| Crystal | Symmetry | Functional | Remark | Reciprocal of the direction-averaged inverse hole effective mass [m₀] |
|---|---|---|---|---|
| cubic BaHf2O6Sr | Fm-3m, cubic | mBJ | doubtful: the cell's symmetry or starting geometry may have kept it from a lower structure | 1.481 |